First-principles data

Pt3ReY2Si4 (P-4m2), +4.5% equibiaxial strain in (001), other strain components zero by PET-MAD-S 1.6 (machine-learned potential) -> strain energy E_s 62.49 meV/atom, mean in-plane stress (negative in compression) 12.18 GPa
GaHg2AgTe4 (I-42m), (001) in-plane biaxial strain of -2.25% by r2SCAN -> strain energy E_s 4.654 meV/atom, mean in-plane stress (negative in compression) -1.021 GPa
Cu2SrSe4 (I41/a), +3.6% equibiaxial strain in (001), other strain components zero by r2SCAN -> strain energy E_s 16.70 meV/atom, mean in-plane stress (negative in compression) 2.848 GPa
BiAs3Se6 (P21/m), (001) in-plane biaxial strain of +1.5% by PET-MAD-S 1.6 (machine-learned potential) -> strain energy E_s 1.740 meV/atom, mean in-plane stress (negative in compression) 0.621 GPa